r2SCAN meta-GGA gives a monoclinic GaZr6N3(10-1) slab (P21/m, monoclinic) a surface energy σ of 1.79 J/m^2.